Simulation summary

r2SCAN with HSE06 band edges gives the point defect Mg_Cu in ordered CuGa0.5Al0.5SeS (C2, no. 5) (site 2a at 0 0 0, in the growth that favours it most) (remark: further charges may be stable) a formation energy (EF = Eg/2) of 0.52 eV.

DFT (r2SCAN) predicts that V1 W3 (111) (Fm-3m, no. 225) (outermost layer V, subsurface W) has a workfunction of 3.88 eV.

hybrid DFT (HSE06) gives Ba2 Ca1 Cu2 Hg1 O6 (101) (P4/mmm, no. 123) (outermost layer CuO, subsurface Ba, from the bulk band edges) an electron affinity (EA) of 2.53 eV.

r2SCAN+rVV10 gives ordered Mg0.5Cd0.5Te (010) (Pmc21, no. 26) (outermost layer MgTe, subsurface CdTe) a surface energy of 0.42 J/m2.

r2SCAN with HSE06 band edges predicts that interstitial Zn in Zn2TiO4 (P4322) (remark: further charges may be stable) has a ZPL energy for hole capture by the +1 charge state of 3.45 eV, a relaxation energy for hole capture in charge state +1 of 0.77 eV, an avg. phonon energy (h⁺ capture at q = +1) of 69 meV, a S (Huang–Rhys, lower bound) for h⁺ capture at q = +1 of 11.2, a classical energy barrier for hole capture by multiphonon emission at charge +1 of 2.31 eV and an emission peak energy for radiative hole capture in charge state +1 of 2.67 eV.

hybrid DFT (HSE06) gives the point defect Pt_Sn in rutile SnO2 (P42/mnm, no. 136) a ZPL (e⁻ capture at q = +1) of 2.07 eV, a Franck–Condon relaxation energy on electron trapping by the +1 charge state of 0.71 eV, an average vibrational quantum for electron capture by a centre of charge +1 of 83 meV, a lower bound on the electron–phonon coupling strength (Huang–Rhys S) for electron capture at defect charge +1 of 8.6, a classical ΔEb for nonradiative electron capture at charge +1 of 0.65 eV and a PL band maximum ħω_max for radiative capture of a CBM electron in charge state +1 of 1.36 eV.

CCSD(T) embedded in RPA+ gives interstitial Mg diffusion in wurtzite GaN (2+ charge state) (remark: this method missed its lab check) an E_mig for diffusion in three dimensions of 2.18 eV.

r2SCAN+rVV10 with HSE06 band edges predicts that the point defect V_Ga in Ga2 Ge1 Te1 (I-42d, no. 122) (remark: further charges may be stable) has an emission FWHM at 300 K for hole capture in charge state -2 of 0.20 eV.

DFT (r2SCAN) gives Ga1 Hf1 Rh1 (11-20) (P-62m, no. 189) (outermost layer half a plane of Ga, subsurface 2 Ga and, on the other side, outermost layer half a plane of Ga, subsurface 2 Hf) a γ_avg of 2.11 J/m2 and a mean tensile surface stress averaged over in-plane directions of 1.4 N/m.

DFT (r2SCAN) predicts that the neutral point defect V_Sb in rosiaite-type CaSb2O6 (Sb-rich) has a defect formation energy (no ionic relaxation) of 13.74 eV and a change in total magnetic moment of 1 μB.

hybrid DFT (HSE06) predicts that Mg on In's site in In2TiO5 (Pnma) (site 4c at 0.17 0.25 0.74) (remark: further charges may be stable) has a (-/2+) thermodynamic transition level above the valence band edge of 1.04 eV and a (-/2+) thermodynamic transition level below the conduction band edge of 2.65 eV.

hybrid DFT (HSE06) gives Bi1 Mg3 Sb1 (01-11) (P3m1, no. 156) (outermost layer Bi, subsurface Mg, from the bulk band edges) a VBM depth below vacuum of 4.76 eV.